Simulation summary

At the LAK on r2SCAN geometries level, GaAs:Se (F-43m, [Se] = 1.4×10²¹ cm⁻³, 6.25% of the As sublattice) (periodic neutral impurities, r2SCAN lattice of the undoped host, spin-orbit coupling neglected) (remark: the same calculation in HSE06 missed its lab check) shows a calculated energy gap change due to doping, between the band edges of host character of -0.053 eV. At the LAK on r2SCAN geometries level, P63mc ZnO containing 1.2×10²¹ cm⁻³ of H_O substitutional defects (2.78% of O sites) (periodic dopant array, charge state q = 0, cell fixed to the undoped r2SCAN lattice, local symmetry 3m, no SOC) (remark: the same calculation in HSE06 missed its lab check; another form is close in energy, and other methods may prefer it) shows a calculated energy gap change due to doping, between the band edges of host character of 0.210 eV. According to LAK on r2SCAN geometries, SiGe (F-43m) with P on 1.56% of the Ge sites (3.7×10²⁰ cm⁻³) (ordered alloy, periodic array of neutral dopants, at the undoped r2SCAN lattice, no spin-orbit coupling) (remark: the same calculation in HSE06 missed its lab check) has a calculated energy gap change due to doping, between the band edges of host character of -0.020 eV. According to LAK on r2SCAN geometries, cubic In<sub>2</sub>O<sub>3</sub> (Ia-3) doped with 1.9×10²¹ cm⁻³ Ta (6.25% of the In sites) (periodically repeated neutral dopants, site with 6 O neighbors and point symmetry 2, r2SCAN lattice constants of the pristine host, no SOC) (remark: the same calculation in HSE06 missed its lab check; another form is close in energy, and other methods may prefer it; its carriers just fill a band of the ordered array, and might be free in a random alloy) has a calculated energy gap change due to doping, between the band edges of host character of 0.190 eV. According to LAK on r2SCAN geometries, Nb-substituted SnO<sub>2</sub> (P42/mnm, 3.12% of the Sn sublattice, dopant concentration 8.6×10²⁰ cm⁻³) (periodic neutral impurities, r2SCAN lattice of the undoped host, spin-orbit coupling neglected) (remark: the same calculation in HSE06 missed its lab check; dopant states pin the Fermi level, so the carrier count is an estimate) has a calculated energy gap change due to doping, between the band edges of host character of 0.106 eV. According to r2SCAN, β-Ga<sub>2</sub>O<sub>3</sub> (C2/m) with substitutional Al_Ga at a concentration of 1.6×10²¹ cm⁻³ (4.17% of Ga sites) (r2SCAN cell dimensions of the dopant-free crystal, periodic neutral dopants on 6-coordinate sites with O ligands, local point group m, spin-orbit effects excluded) (remark: the same calculation in HSE06 missed its lab check; another form is close in energy, and other methods may prefer it) has a calculated energy gap change due to doping, between the band edges of host character of 0.026 eV. According to HSE06 on r2SCAN geometries, Si<sub>3</sub>Ge (P-4m2) with a substitutional N concentration of 7.5×10²⁰/cm³ (2.08% of Si lattice sites) (ordered alloy, periodic array of neutral dopants, site beside 4 Si, at the undoped r2SCAN lattice, site symmetry m, no spin-orbit coupling) (remark: not checked against measurements; other states lie between the host-like edges) has a calculated energy gap change due to doping, between the band edges of host character of 0.058 eV and a calculated gap between occupied and unoccupied bands of the doped supercell at the sampled k-points of 0.788 eV. According to LAK on r2SCAN geometries, Si (Fd-3m) with Te on 1.56% of the Si sites (7.7×10²⁰ cm⁻³) (periodic array of neutral dopants, at the undoped r2SCAN lattice, no spin-orbit coupling) (remark: the same calculation in HSE06 missed its lab check) has a calculated energy gap change due to doping, between the band edges of host character of -0.109 eV.